Calculated properties

compound	space group	case	method	remark	result
wz-Zn0.67Mg0.33O with Sn and compensating vacancies on 2.08% and 2.08% of the cation lattice sites, respectively	-	relaxed lattice parameters and positions (zero stress), one Zn30Mg16SnO48 SQS, no configurational averaging	r²SCAN+rVV10	-	average Born effective charge of Zn perpendicular to the c axis 2.02 e; mean Z*∥(Zn), parallel to c 2.06 e; average Born effective charge of Mg perpendicular to the c axis 1.88 e; mean Z*∥(Mg), parallel to c 2.01 e; average Born effective charge of Sn perpendicular to the c axis 3.34 e; mean Z*∥(Sn), parallel to c 3.92 e
CrO2F2 → CrOF2 + O (gas phase)	-	-	CCSD(T)//ωB97X-D3(BJ)	not checked against measurements; some of this molecule's thresholds have a large triples correction	BDE(0 K) 4.47 eV
rearranged fluorinated (10-10)-oriented wurtzite ZnO surface with F, after adsorption of 4.5 × 10¹⁴ HF molecules/cm²	-	removal of one surface atom as H2O(g), A = 1.34 nm² per surface cell	RPBE//r²SCAN+rVV10	not checked against measurements; a rebuilt layer, which a real surface needn't reach; an upper bound	minimum removal energy over the sites sampled, any ligands coming from the surface 0.63 eV
amorphous InGaZnO4 of low density (5.53 g/cm³)	-	O atom (bonded to 3 In and 1 Zn; 2.64 Å from the defect) at an O vacancy (charge 0; the missing O was bonded to 1 In, 1 Ga and 1 Zn; nearest metals Ga at 1.5 Å, Zn at 1.7 Å, In at 2.1 Å, Ga at 2.8 Å and Ga at 3.3 Å)	DFT (r2SCAN)	not checked against measurements; a learned potential made the glass; with the core hole its sign may differ	O 1s XPS binding energy shift (initial-state approximation) referenced to the mean of all O sites in the defect-free film 0.30 eV; change in the atom's initial-state O 1s binding energy on introducing the defect 0.26 eV
AlN	-	substitutional arsenic impurity at the aluminum site (AsAl), charge -3, spin 1/2, about C1 symmetry, nucleus: N with 3 Al at 1.79 to 1.81 Å, 2.57 Å from the atom with the most spin	hybrid DFT (HSE06)	this charge is never the stable one	site-projected net spin of p character (PAW sphere) 0.115 electrons
single Ni atom on free-standing ML 1T-TiS2 with a top-bottom S vacancy pair at the shortest possible separation	-	-	rev-vdW-DF2 on r²SCAN+rVV10 geometries	the same calculation in r2SCAN+rVV10 missed its lab check; includes a lasting relaxation of the sheet; the empty opening is metastable	−ΔE_ads at the most stable site, relative to the free atom 4.96 eV; saddle-point energy for permeation relative to the free atom -3.37 eV; ΔE_min (ref. adatom on pristine sheet) -0.18 eV; relative energy of the pass-through transition state (zero: adatom on pristine sheet) 1.41 eV
amorphous indium gallium zinc oxide with an atomic ratio of In:Ga:Zn = 4:2:3	-	In atom (neighbours O at 2.08, 2.11, 2.12, 2.19 and 2.19 Å; nearest metal Ga at 2.97 Å; 2.96 Å from the defect) at an O vacancy (charge +1; the missing O was bonded to 1 In and 2 Ga; nearest metals Ga at 1.8 Å, In at 1.9 Å, Ga at 2.9 Å, In at 3.0 Å and Zn at 3.3 Å)	DFT (r2SCAN)	not checked against measurements; a learned potential made the glass; this method's Ga and In couplings were 30 to 70% too small in two measured radicals; the isotropic part lacks core polarization; this form is never the stable one in HSE06	¹¹⁵In isotropic hyperfine coupling constant -45.4 MHz; ¹¹⁵In hyperfine interaction along the principal axis of weakest coupling -44.5 MHz; principal hyperfine parameter Aii of ¹¹⁵In (second largest in magnitude) -44.8 MHz; ¹¹⁵In HFCC (largest-magnitude principal component) -46.9 MHz
Al2Cu	I4/mcm, #140	freestanding 1.98-nm-thick (110)-oriented thin film, 19-atomic-layer slab, Al-terminated on both sides, unrelaxed spacing of 0.77 Å to the subsurface Cu layer	DFT (r2SCAN)	-	g(EF), electronic density of states per atom at the Fermi level 0.365 states/(eV atom)